{"formula": "gaseous SOF2", "case": "name: thionyl fluoride", "xc": "ωB97X-D3(BJ)", "internuclear separation R(S–O) [Å]": 1.419, "S–F distance (center to ligand) [Å]": 1.590, "F-S-F bond angle [degrees]": 93, "F-S-O bond angle [degrees]": 106}